We ran HSE06-D3(BJ)//r2SCAN+rVV10 on tetrakis(dimethylamido)hafnium adsorbed on a full inhibitor layer of 1,2-ethanedithiol (bound by ethanedithiol + OH* → C2H5S2* + H2O; 3.3 per nm²) on OH-terminated amorphous HfO2 (6.7 OH nm⁻²) (A = 1.19 nm² per cell) (remark: not checked against measurements; one patch of a glass that a learned potential made) and found that its non-dissociative adsorption energy (negative if bound) is -0.91 eV.